DFT results

r2SCAN on r2SCAN+rVV10 geometries run on hydroxylated α-cristobalite SiO2(101) (single silanols, 4.9 OH/nm²), adsorbed product of the step O-H* + VO(OiPr)3 → O-V(OH)(OiPr)3*, coverage 0.61 per nm² (remark: the product may have lower forms) finished: adsorption-induced vacuum level shift ΔE_vac (relative to the surface without adsorbate) = -0.72 eV
r2SCAN on r2SCAN+rVV10 geometries run on bare GaAs (110) substrate, adsorbed product of the step N2H4 → NHNH2* + H* (N2H4 dissociates at a bond to H), coverage 0.74 per nm² (remark: the product may have lower forms) finished: adsorption-induced vacuum level shift ΔE_vac (relative to the surface without adsorbate) = -0.39 eV
r2SCAN on r2SCAN+rVV10 geometries run on hydroxyl-covered hexagonal La2O3(0001) bearing 10.0 OH groups per square nanometer, adsorbed product of the step O-H* + ZrCl4 → O-ZrCl3* + HCl, coverage 0.83 per nm² (remark: one of several forms of this termination; the surface is metastable, as it has a lower form; the product may have lower forms) finished: adsorption-induced vacuum level shift ΔE_vac (relative to the surface without adsorbate) = 1.76 eV
r2SCAN on r2SCAN+rVV10 geometries run on surface-hydroxylated m-HfO2(001) (7.6 OH_br/nm²), intact adsorbed AlCl3, coverage 0.95 per nm² (remark: at best metastable, as a reacted form is lower) finished: adsorption-induced vacuum level shift ΔE_vac (relative to the surface without adsorbate) = 0.74 eV
r2SCAN on r2SCAN+rVV10 geometries run on clean Ge(100)-p(2×2) with buckled dimers, intact adsorbed pyrrole, coverage 0.78 per nm² finished: adsorption-induced vacuum level shift ΔE_vac (relative to the surface without adsorbate) = -0.60 eV
r2SCAN on r2SCAN+rVV10 geometries run on amorphous InGaZnO4 with 6.9 OH groups/nm², adsorbed product of the step O-Si(OEt)3* + H2O → O-Si(OH)(OEt)2* + EtOH (earlier: Si(OEt)4 binds at O-H and loses OEt as EtOH), coverage 0.86 per nm² (remark: one small patch, and a learned potential made the glass; the surface is metastable, as it has a lower form; the product may have lower forms) finished: adsorption-induced vacuum level shift ΔE_vac (relative to the surface without adsorbate) = 0.42 eV
r2SCAN on r2SCAN+rVV10 geometries run on surface-hydroxylated m-ZrO2(-111) (4.5 OH_br/nm²), adsorbed product of the step O-Zr(C5H5)(NMe2)2* + O3 → O-Zr(C5H5)(NMe2)(NMeCH2-OOOH)* (earlier: ZrCp(NMe2)3 binds at O-H and loses NMe2 as HNMe2), coverage 0.75 per nm² (remark: the product may have lower forms) finished: adsorption-induced vacuum level shift ΔE_vac (relative to the surface without adsorbate) = -0.03 eV
r2SCAN on r2SCAN+rVV10 geometries run on fluorine-passivated Si(100)-2×1 surface with a single F on every dimer atom, reacted trisilylamine (split into FH8NSi3 (with F from the slab, with no bond to the surface) and H (on Si)), coverage 0.85 per nm² (remark: other products may be lower) finished: adsorption-induced vacuum level shift ΔE_vac (relative to the surface without adsorbate) = -0.67 eV